hybrid DFT (HSE06) run on (11-20)-oriented CsSnBi surface (space group P63mc, hexagonal), 9.2 Å thick film finished: ionization energy = 3.5 eV
r2SCAN+SOC run on (10-10)-oriented Sc4Ru3Ga surface (space group R-3m, rhombohedral), 6.5 Å thick film finished: work function = 3.5 eV